First-principles data

Formula, System, Method, Remark, Result
gas-phase reaction GeHBr3 → GeBr3 + H, -, PBE0-D3(BJ), -, bond dissociation enthalpy at 298 K 297.6 kJ/mol; reaction entropy at 298 K and 1 bar 121 J/(mol K)
gas-phase reaction Bi(OEt)3 → Bi(OEt)2 + OEt, -, ωB97M(2)//PBE0-D3(BJ), not checked against measurements, bond dissociation enthalpy at 298 K 278.6 kJ/mol
gas-phase reaction Ti(NMe2)3(OiPr) → Ti(NMe2)3 + OiPr, -, PBE0-D3(BJ), not checked against measurements, bond dissociation enthalpy at 298 K 427.4 kJ/mol; reaction entropy at 298 K and 1 bar 178 J/(mol K)
gas-phase reaction YCp2(OtBu) → YCp2 + OtBu, -, ωB97M(2)//PBE0-D3(BJ), not checked against measurements, bond dissociation enthalpy at 298 K 489.2 kJ/mol
the gas-phase reaction Ga(nacnac) → Ga + nacnac, "nacnac: N,N'-dimethyl-2,4-pentanediiminato", r²SCAN-D4//PBE0-D3(BJ), not checked against measurements, bond dissociation enthalpy at 298 K 388.8 kJ/mol
the gas-phase reaction TeMeI → TeMe + I, -, ωB97M(2)//PBE0-D3(BJ), spin-orbit coupling is treated only roughly, bond dissociation enthalpy at 298 K 166.1 kJ/mol
gas-phase reaction PH2(nPr) → PH2 + nPr, -, ωB97M-V//PBE0-D3(BJ), -, bond dissociation enthalpy at 298 K 297.5 kJ/mol; Gibbs energy of reaction at 298 K and 1 bar 244 kJ/mol; Gibbs energy of reaction at 500 K and 1 bar 207 kJ/mol; Gibbs energy of reaction at 700 K and 1 bar 170 kJ/mol
gas-phase reaction NbCl4(OEt) → NbCl4 + OEt, -, CCSD(T)//PBE0-D3(BJ), not checked against measurements, bond dissociation enthalpy at 298 K 334.1 kJ/mol
the gas-phase reaction Sn(tBu)(NMe2)3 → Sn(NMe2)3 + tBu, -, r²SCAN-D4//PBE0-D3(BJ), -, bond dissociation enthalpy at 298 K 159.8 kJ/mol
gas-phase reaction Mo(NtBu)2I2 → Mo(NtBu)2I + I, -, ωB97M(2)//PBE0-D3(BJ), -, bond dissociation enthalpy at 298 K 301.4 kJ/mol
gas-phase reaction BCl2(NCO) → BCl2 + NCO, -, ωB97M(2)//PBE0-D3(BJ), not checked against measurements, bond dissociation enthalpy at 298 K 558.6 kJ/mol
the gas-phase reaction TeH(SMe) → TeH + SMe, -, ωB97M-V//PBE0-D3(BJ), not checked against measurements; spin-orbit coupling is treated only roughly, bond dissociation enthalpy at 298 K 197.0 kJ/mol; Gibbs energy of reaction at 298 K and 1 bar 157 kJ/mol; Gibbs energy of reaction at 500 K and 1 bar 130 kJ/mol; Gibbs energy of reaction at 700 K and 1 bar 103 kJ/mol